Computed values

tetragonal DyAu2Al2 (#129) by DFT (r2SCAN) => net magnetization 0.9 μB per atom
orthorhombic Ti12InSn3 (#47), neutral titanium-site vacancy (site 1 of 5), 32-atom cell, from the pure elements by r2SCAN+SOC => defect formation energy 1.7 eV